We ran DFT (LDA) on hexagonal Ba2 C6 F5 Sr1 (No. 187) (compare: mixture) and found that its LDA equilibrium volume is 12.53 Å3/atom and its formation energy in the local density approximation is -2.243 eV/atom. We ran r2SCAN+U on orthorhombic Ca1 Cu1 O2 (No. 63) and found that its modulus of rigidity is 52 GPa and its Young's modulus of elasticity is 135 GPa. We ran DFT-HSE06 on tetragonal Ge1 O4 Si1 (No. 82) and found that its mean atomic volume is 15.8 Å3/atom. We ran DFT-r2SCAN on Pt2Ag4Zn (I4/mmm) and found that its charge-current spin polarization Pj (majority spin positive) is 0.00 %, its lowest plasma frequency ωp along any direction is 7.44 eV, its largest principal plasma frequency is 7.72 eV, its resistivity–MFP product is 9.9 10⁻¹⁶ Ω m², its best-axis ρλ product is 9.3 10⁻¹⁶ Ω m² and its product of bulk resistivity and mean free path along the least favourable axis is 11.5 10⁻¹⁶ Ω m². We ran DFT-r2SCAN on orthorhombic Al1 Ge1 Pd1 (No. 38) and found that its theoretical density is 6.99 g/cm^3, its E_hull (compound itself excluded from the hull) is 325 meV per atom, its atomization energy per atom is 4.15 eV/atom and its DOS(EF) is 0.24 per eV per atom. We ran Boltzmann equation in r2SCAN+U on tetragonal Al1 F5 O1 W1 (No. 87) (temperature: 300) (remark: without scattering by spins) and found that its orientation-averaged phonon thermal conductivity at T = 300 K from r²SCAN+U Boltzmann transport calculations is 8.35 W/(m·K), its smallest eigenvalue of the κ_lat tensor (r2SCAN+U, T = 300 K) is 7.72 W/(m·K) and its lattice thermal conductivity anisotropy κ_max/κ_min at 300 K (r2SCAN+U) is 1.2. When tetragonal Ag1 Al1 As4 Si2 (No. 82) is calculated with DFT-r2SCAN, the enthalpy of formation is -0.18 eV/atom. We ran r2SCAN+rVV10 on monoclinic O4 Se1 Ti1 (No. 14) and found that its theoretical density is 3.99 g/cm^3 and its atomization energy per atom is 5.19 eV/atom.